DFT results

compound  symmetry  case  method  result
NaInSnF6  P312, no. 149  +1% biaxial strain in the (0001) plane  hybrid DFT (HSE06)  cell length a 5.907 angstrom; lattice parameter c 5.705 angstrom; ρ 3.569 g/cm3; mean NN distance 2.115 angstrom; shortest Na–X distance (X in the first shell) 2.353 angstrom; longest Na bond length in the first coordination shell 2.353 angstrom
Sc2AlN3  I4/mmm, no. 139  -1% biaxial strain in the (001) plane  hybrid DFT (HSE06)  cell length a 3.080 angstrom; lattice parameter c 13.08 angstrom; ρ 4.255 g/cm3; mean NN distance 2.100 angstrom; shortest Sc–X distance (X in the first shell) 2.119 angstrom; longest Sc bond length in the first coordination shell 2.339 angstrom
SrNi2Si2  I4/mmm  -3.6% biaxial strain in the (001) plane  DFT (r2SCAN)  cell length a 3.903 angstrom; lattice parameter c 10.75 angstrom; ρ 5.297 g/cm3; mean NN distance 2.439 angstrom; shortest Si–X distance (X in the first shell) 2.256 angstrom; longest Si bond length in the first coordination shell 2.256 angstrom
MgScCu2  Fm-3m, no. 225  -2% biaxial strain in the (111) plane  DFT (r2SCAN)  cell length a 6.292 angstrom; ρ 5.241 g/cm3; mean NN distance 2.701 angstrom; shortest Cu–X distance (X in the first shell) 2.697 angstrom; longest Cu bond length in the first coordination shell 2.804 angstrom; relative change in the (111) interplanar spacing 1.314 %